{"compound": "CsTlO2 (cesium thallium oxide)", "space_group": "I-42d, No. 122", "method": "DFT (r2SCAN)", "magnetic moment [μB per atom]": 0.00}
{"compound": "LaNiInRuO6", "space_group": "Pc, No. 7", "method": "r²SCAN+U", "calculated bandgap energy [eV]": 0.57}
{"compound": "MnGa3O6", "space_group": "C2/m", "method": "r²SCAN+U", "magnetic moment [μB per atom]": 0.00}
{"compound": "MoMn2C", "space_group": "Pnma", "method": "DFT (r2SCAN)", "site magnetic moment (max.) [μ_B]": 2.27, "saturation magnetisation μ_0M_s [T]": 0.00, "absolute DOS spin polarization at EF [%]": 0.00, "energy of the lowest non-ferromagnetic order relative to the ferromagnetic state [meV per magnetic atom]": -84}